Calculated properties

Task: estimate the RPBE result for Zn solute atom at the Σ9 (114) symmetric tilt grain boundary about the [1-10] axis in body-centred cubic Mo (one solute atom per 0.84 nm²) (remark: the same calculation in r2SCAN missed its lab check).
Answer: segregation energy from a substitutional site in bulk Mo (negative if bound) (most stable site) -0.56 eV